{"compound": "(0001) surface of β-Si3N4 bearing 6.0 NH2 and 6.0 NH per square nanometer", "system": "band of the C-C stretch of CH3 bonded to C (mixed with the rock of CH3 bonded to C; the 2nd highest in wavenumber of 3 such; 2 modes per cell) at the reacting site after the step N-H* + Mo(NtBu)2(NMe2)2 → N-Mo(NtBu)2(NMe2)* + HNMe2, 1.5 nm² cell", "method": "DFT-PBEsol", "remark": "the product may have lower forms", "mean length of the stretching bonds [Å]": 1.533}
{"compound": "InGaZnO4 (amorphous, surface OH: 6.9 nm⁻²)", "system": "band of the C-C stretch of CH3 bonded to C (mixed with the rock of CH3 bonded to C; the 2nd highest in wavenumber of 4 such; one mode per cell) at the reacting site before the step O-SiH2(NHtBu)* + H2O → O-SiH2(OH)* + tBuNH2 (earlier: SiH2(NHtBu)2 binds at O-H and loses NHtBu as tBuNH2), 1.2 nm² cell", "method": "DFT-PBEsol", "remark": "one small patch, and a learned potential made the glass", "mean length of the stretching bonds [Å]": 1.529}
{"compound": "Q³ α-cristobalite SiO2(101) surface (4.9 SiOH nm⁻²)", "system": "band of the Si-O stretch of OH bonded to Hf and Si (one mode per cell) at the reacting site before the step O-HfCl3* + O → O-HfOCl2* + Cl (earlier: HfCl4 binds at O-H and loses Cl as HCl), 1.6 nm² cell", "method": "r²SCAN+rVV10", "mean length of the stretching bonds [Å]": 1.675, "Cartesian force constant between the bond's two atoms (along the bond) [eV/Å²]": 18.7}